{"compound": "monoclinic HfO2", "space_group": "P21/c", "system": "S on O's site next to a vacancy of O, charge -1, spin 1/2, on the O site with 3 Hf at a mean 2.08 Å and the O site with 3 Hf at a mean 2.08 Å, about C1 symmetry, nucleus: Hf with 7 O at 2.05 to 2.24 Å, 3.38 Å from the atom with the most spin", "method": "hybrid DFT (HSE06)", "remark": "hardly checked against measurements for such a metal; this charge is never the stable one; the orbital term is left out, and may be large; the isotropic part lacks core polarization", "principal ¹⁷⁷Hf hyperfine value (smallest in size) [MHz]": 13.9, "principal ¹⁷⁷Hf hyperfine value (middle in size) [MHz]": 14.8, "principal ¹⁷⁷Hf hyperfine value (largest in size) [MHz]": 15.8}